Computed values

Formula, Theory, d(Si-I) for the reacting bond of reactant 1 [angstrom], Si–I Mayer bond order in the first reactant (reacting bond), Hirshfeld charge q_Si in reactant 1 [e], Reacting H-O bond distance in reactant 2 [angstrom], Mayer bond order in reactant 2 of the H–O bond involved in the reaction
protolytic elimination of HI from SiH2I2 + CH3CH2OH to form SiH2IOCH2CH3 in the gas phase, ωB97X-D3(BJ), 2.41, 1.18, 0.24, 0.96, 0.98